Calculated properties

RbLiHfF6 (P312) was studied in PBEsol, where its bulk elastic modulus equals 25 GPa.
Within PBEsol, Ti2Zn3Ga (Pmm2) is found to have an average DOS within approximately ±0.2 eV of the Fermi level of 0.619 states/eV per atom, a Voigt–Reuss–Hill shear modulus of 83.49 GPa, an isotropic Young's modulus in the Voigt–Reuss–Hill (VRH) scheme of 204.1 GPa, a Drude plasma energy ħω_p averaged over directions of 3.016 eV, a (ρλ)_avg over directions of 15.84 10⁻¹⁶ Ω m² and a ν (Hill average) of 0.222.
Hg3Zn5S7Se (P3m1) was studied in PET-MAD-S 1.6 (machine-learned potential), where its lowest optical-branch frequency at the BZ center (negative for an imaginary mode) equals 16.56 1/cm, its isotropic average of the lattice thermal conductivity tensor at 300 K equals 1.304 W/m-K, its lattice thermal conductivity perpendicular to the c axis at 300 K equals 1.689 W/m-K, its κ_L,c(300 K) equals 0.535 W/m-K and its mean κ_lat of the monoisotopic crystal at T = 300 K equals 1.332 W/m-K.
InGaBi2 (Pmm2) was studied in PET-MAD-S 1.6 (machine-learned potential), where its lowest optical-branch frequency at the BZ center (negative for an imaginary mode) equals 24.85 1/cm.
Within PBEsol, CsRb3K2As2 (P3m1) (at 1 GPa) is found to have an average volume per atom of 37.7 Å^3/atom.
Within PBEsol, Cu2Al3 (P-3m1) is found to have an average DOS within approximately ±0.2 eV of the Fermi level of 0.258 states/eV per atom.
HfNb2MoO6 (R3) was studied in PET-OMat-S (machine-learned potential) (remark: doubtful: it relaxed to a cell whose proportions differ from the given one's by over 8%), where its second-order elastic constant C44 equals 73.20 GPa, its ν (Hill average) equals 0.434, its speed of sound (longitudinal, polycrystalline) equals 5.307 km s⁻¹, its polycrystalline transverse sound velocity equals 1.817 km s⁻¹ and its θ_D from the mean sound velocity equals 265.7 K.
Within r2SCAN+D4, CdLaLuSiO6 (R3) is found to have an ε_s of 18.2.
Within PET-OMat-S (machine-learned potential), ZrTiTa2Mo6 (Amm2) (-1.5% biaxial strain in the (001) plane, other dimensions held) is found to have an energy relative to the unstrained structure of 10.12 meV per atom and an average in-plane normal stress (+ tensile, − compressive) of -6.647 GPa.
Cd2Zn4Se3Te3 (P3m1) was studied in PBEsol, where its bulk elastic modulus equals 52 GPa.
Sr3CaSb8 (Cm) was studied in PBEsol, where its density equals 5.963 g/cm^3, its mean nearest-neighbour distance equals 3.062 Å, its a equals 9.543 Å, its b-axis lattice constant equals 8.629 Å, its lattice parameter c equals 9.057 Å and its angle between the a and c axes of the conventional cell equals 107.5 degrees.
Within SOGGA, hexagonal Ni3Sn is found to have a formation energy of -0.27 eV atom⁻¹. In experiments on Ni3Sn (P63/mmc), the formation enthalpy is -97.3 kJ/mol (298 K).